Computed values

crystal & system & method & remark & result \\
\hline
the reaction SiH2Cl2* → SiH2Cl* + Cl* on Co/Si-terminated CoSi(100) precovered with 1.9 (Cp) per nm² & 1.56 nm² cell & rev-vdW-DF2 & the barrier may be too high, as the path starts above the reactants' lowest state & Si-Cl distance in the transition state (breaking bond) 2.82 Å; magnitude of the transition state's imaginary frequency (rigid slab) 36 cm-1; net Bader charge on the adsorbate in the transition state -0.54 e; zero-point correction to the forward barrier -0.01 eV \\
SiH$_2$Cl$_2$(ads) → SiH$_2$Cl(ads) + Cl(ads) on Mo$_3$Si(110) (Si termination, I precoverage 5.9 nm⁻²) & A = 1.35 nm² & rev-vdW-DF2 & the saddle has no imaginary mode on a rigid slab; the layer rearranges into a higher form than its reference, and a lower one may exist; DFT didn't follow the whole path & Si-Cl distance in the transition state (breaking bond) 3.05 Å; net Bader charge on the adsorbate in the transition state -0.62 e; zero-point correction to the forward barrier -0.03 eV \\